{"compound": "bilayer of WSiGeN4 (N-Ge-N-W-N-Si-N from the bottom) on MoSi2N4 in AbBcBbA BcCaCcB stacking", "system": "sites lettered from the bottom, anions in capitals, strained to a common lattice", "method": "DFT (LDA)", "remark": "not checked against measurements", "absolute VBM position (referenced to the vacuum above) [eV]": -4.768, "CBM energy referenced to the top-surface vacuum level [eV]": -3.393}
{"compound": "a bilayer of SnSSe (S-Sn-Se from the bottom) on SnS2 in AbC AcB stacking", "system": "sites lettered from the bottom, anions in capitals, strained to a common lattice", "method": "rev-vdW-DF2 with spin-orbit coupling", "remark": "not checked against measurements", "VBM at Γ relative to the vacuum level above [eV]": -5.901, "wavefunction weight on layer 1 from the bottom at the valence band edge Ev [%]": 0.00, "wavefunction weight on layer 2 from the bottom at the valence band edge Ev [%]": 100, "M-valley conduction band edge Ec relative to the vacuum level on the upper side [eV]": -5.339, "wavefunction weight on layer 1 from the bottom at the conduction band edge Ec [%]": 27, "wavefunction weight on layer 2 from the bottom at the conduction band edge Ec [%]": 73}